DFT results

α-cristobalite SiO2(101) surface with 4.9 single silanol groups per nm², Zr atom (in C4H13N2Zr; bonded to H and 2 N, and to 2 O of the surface) of the adsorbed product of the step O-Zr(NMe2)3* → O-ZrH(NMe2)2* + MeN=CH2 (earlier: Zr(NMe2)4 binds at O-H and loses NMe2 as HNMe2), surface coverage 0.61 nm⁻² by r2SCAN ΔSCF on r2SCAN+rVV10 geometries (remark: its lab check passed, but had no case like this; its calibration, in a metal, may not carry over; the product may have lower forms; less sure for a transition metal in a compound) => Zr 3d5/2 core-electron binding energy (CEBE) from the adsorbate-free substrate's vacuum level on a scale anchored to one measured line 186.14 eV